Ba4As2ClI in P2/m, S substituting for Cl, 1 in 4 by HSE06 hybrid DFT => theoretical widest band gap in the vicinity of the Fermi level 1.067 eV, theoretical electronic gap between occupied and empty levels 0.596 eV, total spin moment per cell 1 μ_B, maximum atom-resolved spin moment 0.508 μ_B